Calculated properties

HSE predicts that MnBiSr3O6 in P2_1/c, monoclinic has a maximum absolute site-projected moment within Mn spheres of 3.15 μB.

r²SCAN predicts that GaNi7Ca2P3 in I-4m2, tetragonal has an absorptive part of the interband relative permittivity at 0.5 eV of 36, an absorptive part of the interband relative permittivity at 0.75 eV of 39, an absorptive part of the interband relative permittivity at 1 eV of 38, an absorptive part of the interband relative permittivity at 1.25 eV of 27, an absorptive part of the interband relative permittivity at 1.5 eV of 21 and an absorptive part of the interband relative permittivity at 2 eV of 15.

r²SCAN gives Ti4SiC2 in Cmcm, orthorhombic a 3d-projected electron count per Ti site in the occupied bands of 2.8, a DOS-weighted average of E − E_F over occupied Ti 3d states of -2.30 eV, a 3p-projected electron count per Si site in the occupied bands of 3.1, a DOS-weighted average of E − E_F over occupied Si 3p states of -2.99 eV, a 2p-projected electron count per C site in the occupied bands of 3.4 and a DOS-weighted average of E − E_F over occupied C 2p states of -3.27 eV.

r2SCAN+U+rVV10 gives CrZnKCl6 in P-31c, trigonal an electron effective mass of 22.00 mₑ.

r²SCAN predicts that ZrGeSi in Cmcm, orthorhombic has an avg. Im ε_inter for λ from 800 to 2500 nm of 36.

r²SCAN gives Ni3Ge2 in Pmma an intraband plasma frequency of 4.07 eV, a r.m.s. Fermi speed of 3.91 ×10⁵ m/s, a ρλ of 13.1 ×10⁻¹⁶ Ω m², a lowest Drude plasma frequency of 2.82 eV, a maximum Drude plasma frequency of 5.16 eV and a resistivity × MFP along the best axis of 9.07 ×10⁻¹⁶ Ω m².

r2SCAN+U+rVV10 gives MnTl3Cl6 in P-1, triclinic an energy above the hull (EAH) of 49 meV per atom, a volumetric mass density of 5.31 g cm⁻³ and a spin-orbit-corrected formation energy per atom of -1.180 eV atom⁻¹.

HSE gives Al9CrO18B2 in P1, triclinic a calculated band gap of 5.60 eV.